Relaxed structures from a DFT study of interstitial Li at the As core of the perfect 60° dislocation in GaAs (F-43m)

They can include metastable forms and reference structures, such as a clean host or a free molecule. Learned potentials proposed many of the starting structures, and made any amorphous part.

The defect in the dipole's cell (As288Ga288Li, charge +3), relaxed in r2SCAN:
577
Lattice="18.9511 -19.7375 -0.8986 22.6495 19.7375 0.508 0 0 16.0337" pbc="T T T"
As 24.826 -0.434 -0.228
As 23.017 -3.707 0.008
Ga 18.344 -2.878 -0.01
Ga 25.327 -2.871 0.013
Ga 23.186 -6.172 0.138
As 16.102 -3.751 0.078
As 20.64 -16.857 0.211
Ga 23.017 -16.019 0.206
As 23.187 -13.555 0.237
As 25.607 -10.273 0.229
Ga 20.931 -9.451 0.221
As 20.877 -6.989 0.16
As 27.96 -6.92 0.205
Ga 16.272 -6.195 0.221
As 30.339 -3.439 0.189
Ga 16.118 -16.036 0.266
As 16.276 -13.581 0.33
Ga 25.55 -12.762 0.252
Ga 18.579 -12.739 0.266
As 18.626 -10.282 0.268
Ga 27.952 -9.437 0.27
Ga 30.302 -5.994 0.272
As 11.155 -0.673 0.283
Ga 14.071 -9.482 0.386
As 14.013 -7.057 0.389
Ga 11.645 -3.05 0.416
As 11.787 -10.29 0.515
Ga 32.876 -2.744 0.495
Ga 9.474 -6.382 0.618
As 7.16 -7.053 0.727
As 9.466 -3.996 0.734
As 40.423 -0.434 0.665
As 33.502 -0.322 0.742
Ga 35.908 0.441 0.694
As 36.458 2.865 0.84
Ga 5.162 -2.867 0.875
Ga 1.189 0.445 1.048
Ga 32.141 3.967 1.01
Ga 34.445 7.041 0.963
As 5.666 -0.441 1.079
Ga 8.061 0.306 1.06
As 8.819 2.736 1.145
As 32.132 6.354 1.067
As 29.905 3.108 1.151
Ga 11.413 3.57 1.236
As 11.317 6.064 1.25
Ga 27.565 7.073 1.245
Ga 29.815 10.276 1.166
Ga 13.674 6.942 1.326
As 13.662 9.455 1.275
As 27.522 9.493 1.261
Ga 16.008 10.275 1.349
Ga 25.329 13.586 1.34
Ga 25.453 3.74 1.419
As 18.408 6.153 1.409
As 25.315 6.185 1.358
Ga 20.715 6.982 1.406
As 20.67 9.444 1.377
Ga 22.974 10.279 1.352
As 23.026 12.738 1.381
As 16.066 12.762 1.355
Ga 18.425 13.557 1.396
As 25.498 16.04 1.422
As 14.447 -0.538 1.549
As 16.264 2.833 1.453
As 23.215 2.858 1.51
Ga 18.568 3.689 1.493
As 18.622 16.022 1.459
Ga 20.993 16.864 1.465
As 21.367 -0.439 1.749
Ga 16.686 0.386 1.662
Ga 23.628 0.419 1.734
As 28.276 -0.362 1.774
As 19.521 -3.713 2.018
Ga 21.802 -2.881 1.982
As 26.606 -3.658 2.061
Ga 14.943 -2.927 2.063
Ga 28.953 -2.775 2.121
Ga 30.27 0.898 2.069
Ga 19.53 -16.02 2.221
Ga 22.038 -12.73 2.241
As 22.094 -10.265 2.229
Ga 24.425 -9.452 2.224
As 17.424 -7.01 2.226
As 24.391 -6.976 2.159
Ga 19.705 -6.17 2.155
Ga 26.719 -6.138 2.185
Li 10.762 0.943 2.224
As 17.196 -16.883 2.26
As 19.709 -13.562 2.264
Ga 15.181 -12.73 2.346
As 29.117 -10.312 2.295
Ga 17.487 -9.459 2.276
As 31.478 -6.888 2.308
As 15.202 -10.294 2.377
Ga 12.873 -6.272 2.411
As 12.758 -3.854 2.399
Ga 10.641 -9.525 2.54
Ga 33.855 -6.124 2.454
As 34.015 -3.64 2.506
As 10.615 -7.125 2.599
Ga 36.449 -2.865 2.569
As 36.968 -0.432 2.689
Ga 39.345 0.42 2.677
Ga 6.07 -6.216 2.755
Ga 8.455 -3.142 2.784
Ga 32.571 0.725 2.789
As 6.148 -3.783 2.86
Ga 35.461 3.788 2.861
As 35.541 6.21 2.948
As 2.26 -0.412 3.05
As 33.172 3.081 2.985
As 8.985 -0.759 3.135
Ga 4.629 0.448 3.09
As 5.195 2.87 3.11
Ga 7.64 3.625 3.144
Ga 30.999 7.113 3.093
As 30.966 9.514 3.15
Ga 28.767 3.903 3.172
As 7.755 6.113 3.162
As 28.719 6.309 3.233
As 12.67 2.709 3.313
Ga 10.127 6.904 3.25
As 24.112 9.454 3.35
Ga 12.49 10.321 3.26
Ga 26.393 10.301 3.28
As 26.422 12.738 3.33
As 26.602 2.91 3.43
Ga 15.022 3.639 3.416
As 14.879 6.121 3.357
As 21.884 6.158 3.416
Ga 17.212 6.965 3.4
Ga 24.164 7.004 3.365
As 17.18 9.442 3.363
Ga 19.509 10.262 3.381
As 19.572 12.729 3.399
Ga 21.899 13.563 3.394
Ga 24.428 16.89 3.441
Ga 13.223 0.199 3.498
As 19.771 2.857 3.524
Ga 22.048 3.702 3.498
As 22.096 16.024 3.462
As 17.901 -0.444 3.715
Ga 20.167 0.411 3.713
Ga 27.049 0.493 3.727
As 24.826 -0.434 3.78
As 23.017 -3.707 4.017
Ga 18.344 -2.878 4.001
Ga 25.327 -2.871 4.021
Ga 23.186 -6.172 4.147
As 16.101 -3.75 4.089
As 20.639 -16.858 4.22
Ga 23.016 -16.018 4.219
As 23.186 -13.554 4.246
As 25.607 -10.273 4.238
Ga 20.931 -9.451 4.23
As 20.877 -6.989 4.169
As 27.959 -6.919 4.214
Ga 16.272 -6.195 4.229
As 30.339 -3.438 4.197
Ga 16.118 -16.036 4.275
As 16.276 -13.581 4.338
Ga 25.55 -12.762 4.262
Ga 18.579 -12.739 4.274
As 18.626 -10.282 4.277
Ga 27.953 -9.435 4.281
Ga 30.302 -5.994 4.281
Ga 14.072 -9.483 4.395
As 14.014 -7.058 4.399
Ga 11.644 -3.035 4.416
As 11.129 -0.65 4.423
As 11.787 -10.29 4.523
Ga 32.876 -2.743 4.503
Ga 9.476 -6.379 4.631
As 7.162 -7.052 4.736
As 40.421 -0.434 4.674
Ga 35.908 0.441 4.703
As 9.47 -3.993 4.759
As 33.501 -0.322 4.75
As 36.458 2.865 4.848
Ga 5.166 -2.857 4.891
Ga 32.141 3.967 5.018
Ga 34.445 7.041 4.971
As 5.693 -0.436 5.09
Ga 8.103 0.349 5.115
Ga 1.187 0.444 5.059
As 32.133 6.354 5.075
As 8.814 2.75 5.152
As 29.905 3.108 5.16
Ga 29.816 10.277 5.175
Ga 11.352 3.467 5.284
As 11.314 6.009 5.262
Ga 13.654 6.927 5.339
Ga 27.565 7.073 5.254
As 13.659 9.445 5.284
As 27.523 9.494 5.269
Ga 25.33 13.588 5.35
Ga 25.453 3.74 5.428
As 18.408 6.154 5.419
As 25.315 6.185 5.366
Ga 20.715 6.982 5.415
As 20.67 9.444 5.386
Ga 16.004 10.271 5.358
Ga 22.974 10.28 5.361
As 23.027 12.739 5.39
As 16.065 12.758 5.363
Ga 18.423 13.555 5.405
As 25.502 16.042 5.431
As 16.257 2.839 5.475
As 23.215 2.858 5.518
Ga 18.565 3.69 5.502
As 18.621 16.021 5.468
Ga 20.992 16.863 5.474
As 14.459 -0.537 5.598
Ga 16.697 0.397 5.675
Ga 23.627 0.418 5.742
As 21.365 -0.439 5.758
As 28.276 -0.362 5.783
As 19.521 -3.713 6.028
Ga 21.802 -2.881 5.991
As 26.606 -3.657 6.07
Ga 14.935 -2.941 6.077
Ga 28.953 -2.774 6.129
Ga 30.271 0.898 6.077
Ga 19.53 -16.02 6.23
As 22.094 -10.265 6.237
Ga 24.425 -9.451 6.232
As 17.423 -7.01 6.235
As 24.391 -6.976 6.167
Ga 19.704 -6.17 6.164
Ga 26.719 -6.137 6.194
As 17.195 -16.883 6.269
As 19.708 -13.561 6.273
Ga 22.038 -12.73 6.25
As 29.118 -10.316 6.302
Ga 17.487 -9.459 6.285
As 31.477 -6.889 6.315
Ga 15.182 -12.729 6.355
As 15.202 -10.294 6.386
Ga 12.871 -6.267 6.418
As 12.745 -3.85 6.408
Ga 10.641 -9.525 6.549
Ga 33.854 -6.125 6.462
As 34.015 -3.64 6.514
As 10.615 -7.126 6.609
Ga 36.448 -2.865 6.577
As 36.967 -0.432 6.697
Ga 39.344 0.42 6.686
Ga 6.072 -6.211 6.763
Ga 8.455 -3.094 6.805
Ga 32.571 0.725 6.798
As 6.157 -3.779 6.869
Ga 35.461 3.788 6.869
As 33.172 3.081 6.993
As 35.541 6.21 6.956
As 9.037 -0.728 7.117
As 2.263 -0.412 7.058
Ga 4.635 0.443 7.093
As 5.197 2.868 7.118
Ga 30.999 7.113 7.101
Ga 7.641 3.629 7.155
Ga 28.767 3.903 7.18
As 7.756 6.116 7.171
As 28.719 6.309 7.241
Ga 10.135 6.896 7.247
As 30.966 9.514 7.158
As 12.667 2.716 7.321
Ga 12.488 10.319 7.267
Ga 26.394 10.303 7.288
As 26.425 12.74 7.338
As 26.603 2.91 7.438
Ga 14.991 3.645 7.435
As 14.88 6.127 7.365
As 21.884 6.159 7.424
Ga 17.21 6.969 7.409
Ga 24.164 7.005 7.373
As 17.181 9.444 7.371
As 24.113 9.455 7.358
Ga 19.509 10.263 7.389
As 19.572 12.73 7.407
Ga 21.899 13.564 7.402
Ga 24.429 16.891 7.45
Ga 13.137 0.254 7.463
As 19.769 2.858 7.532
Ga 22.047 3.702 7.506
As 22.097 16.025 7.47
As 17.9 -0.441 7.729
Ga 20.166 0.411 7.722
Ga 27.049 0.493 7.735
As 24.826 -0.434 7.788
As 23.017 -3.707 8.025
Ga 18.341 -2.877 8.008
Ga 25.327 -2.871 8.03
As 16.099 -3.75 8.102
As 20.639 -16.858 8.228
Ga 23.017 -16.02 8.225
As 25.607 -10.272 8.247
Ga 20.931 -9.451 8.239
As 20.876 -6.988 8.177
As 27.96 -6.92 8.222
Ga 16.271 -6.194 8.239
Ga 23.186 -6.172 8.156
As 30.339 -3.438 8.205
Ga 16.118 -16.036 8.283
As 16.276 -13.581 8.347
As 23.187 -13.555 8.254
Ga 25.55 -12.76 8.269
Ga 18.579 -12.739 8.283
As 18.625 -10.282 8.285
Ga 27.954 -9.437 8.286
Ga 30.302 -5.994 8.288
Ga 14.071 -9.48 8.403
As 14.013 -7.056 8.407
Ga 11.641 -3.012 8.431
As 11.128 -0.64 8.41
As 11.787 -10.29 8.532
Ga 32.876 -2.744 8.511
Ga 9.474 -6.372 8.638
As 7.162 -7.052 8.744
As 40.422 -0.434 8.682
Ga 35.908 0.441 8.711
As 9.471 -3.989 8.764
As 33.501 -0.322 8.759
Ga 5.167 -2.855 8.896
As 36.458 2.865 8.857
Ga 32.141 3.967 9.027
Ga 34.446 7.041 8.98
As 5.702 -0.438 9.094
Ga 8.12 0.34 9.094
Ga 1.189 0.444 9.066
As 32.133 6.354 9.084
As 8.817 2.747 9.157
As 29.905 3.108 9.168
Ga 29.816 10.278 9.183
Ga 11.351 3.463 9.284
As 11.314 6.008 9.268
Ga 13.652 6.929 9.345
Ga 27.565 7.073 9.262
As 13.658 9.446 9.292
As 27.523 9.494 9.278
Ga 25.454 3.74 9.436
As 18.407 6.153 9.426
As 25.316 6.186 9.374
Ga 20.714 6.982 9.423
As 20.67 9.444 9.394
Ga 16.003 10.272 9.366
Ga 22.974 10.28 9.369
As 23.028 12.739 9.398
As 16.065 12.759 9.372
Ga 18.423 13.556 9.413
Ga 25.33 13.588 9.357
As 25.503 16.042 9.439
As 16.255 2.839 9.479
As 23.215 2.858 9.526
Ga 18.561 3.689 9.511
As 18.621 16.022 9.476
Ga 20.992 16.864 9.482
As 14.444 -0.534 9.569
Ga 16.678 0.394 9.684
As 21.367 -0.439 9.765
As 28.276 -0.362 9.791
Ga 23.628 0.419 9.75
As 19.519 -3.712 10.035
Ga 21.801 -2.881 9.999
As 26.606 -3.658 10.078
Ga 14.93 -2.922 10.084
Ga 28.953 -2.774 10.137
Ga 30.27 0.898 10.086
Ga 19.531 -16.02 10.238
As 22.094 -10.265 10.246
Ga 24.426 -9.453 10.241
As 17.423 -7.009 10.244
As 24.391 -6.977 10.176
Ga 19.704 -6.169 10.172
Ga 26.719 -6.137 10.201
As 17.196 -16.883 10.277
As 19.709 -13.562 10.282
Ga 22.038 -12.73 10.258
As 29.118 -10.315 10.309
Ga 17.486 -9.458 10.293
As 31.477 -6.888 10.324
Ga 15.181 -12.729 10.363
As 15.201 -10.293 10.394
Ga 12.872 -6.264 10.427
As 12.746 -3.85 10.414
Ga 33.855 -6.124 10.47
As 34.015 -3.639 10.523
Ga 10.641 -9.523 10.557
As 10.615 -7.125 10.616
Ga 36.448 -2.865 10.585
As 36.967 -0.432 10.705
Ga 39.345 0.42 10.694
Ga 6.073 -6.21 10.77
Ga 8.457 -3.094 10.806
Ga 32.571 0.725 10.806
As 6.157 -3.778 10.875
Ga 35.461 3.788 10.878
As 33.172 3.081 11.002
As 35.541 6.21 10.965
As 9.043 -0.727 11.111
As 2.265 -0.412 11.065
Ga 4.639 0.441 11.093
As 5.199 2.866 11.125
Ga 30.999 7.113 11.109
Ga 7.644 3.629 11.151
Ga 28.767 3.903 11.189
As 7.757 6.116 11.178
As 28.719 6.309 11.25
Ga 10.135 6.898 11.247
As 30.966 9.514 11.166
As 12.669 2.713 11.322
Ga 12.488 10.321 11.274
Ga 26.394 10.304 11.296
As 26.425 12.741 11.346
Ga 13.138 0.247 11.447
As 26.602 2.91 11.447
Ga 14.991 3.644 11.438
As 14.881 6.127 11.371
As 21.885 6.159 11.432
Ga 17.21 6.969 11.416
Ga 24.165 7.005 11.381
As 17.181 9.445 11.379
As 24.113 9.455 11.366
Ga 19.51 10.264 11.397
As 19.572 12.73 11.415
Ga 21.899 13.564 11.41
As 19.771 2.858 11.539
Ga 22.048 3.703 11.514
As 22.097 16.025 11.478
Ga 24.429 16.891 11.456
As 17.903 -0.441 11.731
Ga 20.168 0.412 11.729
Ga 27.049 0.493 11.744
As 24.826 -0.434 11.797
As 23.017 -3.707 12.033
Ga 18.339 -2.876 12.016
Ga 25.327 -2.871 12.038
As 16.096 -3.747 12.107
As 20.641 -16.858 12.237
Ga 23.02 -16.02 12.23
Ga 20.931 -9.451 12.247
As 20.877 -6.988 12.185
As 27.959 -6.919 12.23
Ga 16.271 -6.19 12.247
Ga 23.186 -6.172 12.164
As 30.339 -3.438 12.214
Ga 16.117 -16.036 12.291
As 23.187 -13.555 12.262
Ga 25.552 -12.766 12.277
Ga 18.579 -12.739 12.291
As 18.626 -10.282 12.293
As 25.608 -10.275 12.257
Ga 27.953 -9.435 12.292
Ga 30.302 -5.993 12.296
As 16.276 -13.581 12.355
Ga 14.071 -9.48 12.412
As 14.013 -7.056 12.415
Ga 11.642 -3.01 12.434
As 11.129 -0.637 12.41
As 11.787 -10.29 12.54
Ga 32.876 -2.743 12.52
Ga 9.474 -6.373 12.645
As 40.422 -0.434 12.69
Ga 35.908 0.441 12.72
As 7.162 -7.052 12.752
As 9.472 -3.99 12.766
As 33.501 -0.322 12.767
Ga 5.165 -2.857 12.9
As 36.458 2.865 12.865
Ga 32.141 3.967 13.035
Ga 34.446 7.041 12.988
As 5.702 -0.44 13.098
Ga 8.12 0.339 13.081
Ga 1.189 0.444 13.072
As 32.133 6.354 13.092
As 8.822 2.743 13.155
As 29.905 3.108 13.177
Ga 29.815 10.278 13.191
Ga 11.353 3.467 13.277
As 11.316 6.01 13.271
Ga 13.655 6.931 13.349
Ga 27.565 7.073 13.27
As 13.659 9.448 13.299
As 27.523 9.494 13.286
Ga 25.454 3.74 13.444
As 18.409 6.154 13.433
As 25.315 6.186 13.383
Ga 20.716 6.983 13.431
As 20.671 9.445 13.402
Ga 16.005 10.272 13.374
Ga 22.974 10.28 13.377
As 23.028 12.739 13.406
As 16.065 12.76 13.38
Ga 18.424 13.556 13.421
Ga 25.33 13.588 13.365
As 25.502 16.041 13.447
As 16.261 2.838 13.481
As 23.215 2.858 13.534
Ga 18.566 3.69 13.517
As 18.621 16.022 13.484
Ga 20.992 16.864 13.49
As 14.454 -0.534 13.564
Ga 16.688 0.393 13.688
As 21.366 -0.439 13.774
As 28.276 -0.362 13.8
Ga 23.628 0.419 13.759
As 19.52 -3.713 14.042
Ga 21.802 -2.881 14.007
As 26.606 -3.658 14.087
Ga 14.934 -2.921 14.094
Ga 28.953 -2.775 14.146
Ga 30.27 0.898 14.095
Ga 19.53 -16.02 14.246
Ga 24.425 -9.452 14.248
As 24.391 -6.976 14.184
Ga 19.704 -6.17 14.181
Ga 26.719 -6.138 14.21
As 17.196 -16.883 14.285
As 19.709 -13.562 14.29
Ga 22.038 -12.73 14.265
As 22.094 -10.265 14.254
As 29.117 -10.31 14.316
Ga 17.487 -9.459 14.301
As 17.423 -7.01 14.251
As 31.478 -6.887 14.332
Ga 15.181 -12.729 14.371
As 15.202 -10.293 14.402
Ga 12.872 -6.266 14.435
As 12.747 -3.849 14.418
Ga 33.855 -6.124 14.479
As 34.015 -3.639 14.531
Ga 10.641 -9.525 14.565
As 10.615 -7.126 14.622
Ga 36.449 -2.865 14.594
As 36.968 -0.432 14.714
Ga 39.345 0.42 14.702
Ga 6.072 -6.212 14.778
Ga 8.455 -3.102 14.804
Ga 32.571 0.725 14.815
As 6.155 -3.779 14.881
Ga 35.461 3.788 14.886
As 33.172 3.081 15.01
As 35.541 6.21 14.973
As 9.018 -0.726 15.117
As 2.262 -0.413 15.072
Ga 4.633 0.443 15.09
As 5.199 2.866 15.134
Ga 7.648 3.616 15.145
Ga 30.999 7.113 15.118
Ga 28.767 3.903 15.197
As 7.758 6.107 15.191
Ga 10.13 6.906 15.24
As 30.966 9.514 15.174
As 12.682 2.731 15.321
As 28.719 6.309 15.258
Ga 12.49 10.322 15.281
Ga 26.394 10.303 15.305
Ga 13.178 0.27 15.442
Ga 15.011 3.652 15.441
As 14.886 6.131 15.377
As 21.884 6.159 15.441
Ga 17.215 6.972 15.423
Ga 24.164 7.005 15.39
As 17.183 9.447 15.387
As 24.113 9.455 15.375
Ga 19.511 10.265 15.406
As 19.573 12.731 15.424
As 26.424 12.74 15.354
Ga 21.9 13.564 15.418
As 19.771 2.857 15.547
As 26.602 2.91 15.455
Ga 22.048 3.702 15.523
As 22.096 16.025 15.486
Ga 24.428 16.889 15.463
As 17.903 -0.444 15.739
Ga 20.168 0.411 15.738
Ga 27.049 0.493 15.753
